Computed values

compound, case, method, remark, ΔBE(Zn 2p) relative to the Zn mean in the defect-free film [eV]
amorphous InGaZnO4 (cooled at 3 K/ps), "Zn atom (neighbours O at 1.92, 2.13 and 2.14 Å; H at 1.64 Å; nearest metal In at 2.95 Å; 1.64 Å from the defect) at an O vacancy holding one H (charge +1; as H on metal; the missing O was bonded to 1 In, 1 Ga and 2 Zn; nearest metals Zn at 1.8 Å, In at 2.2 Å, Zn at 2.3 Å, Zn at 3.0 Å and Ga at 3.1 Å)", r2SCAN ΔSCF, "not checked against measurements; a learned potential made the glass; without the cell's charged background, about 0.2 eV higher per unit of positive charge", 0.31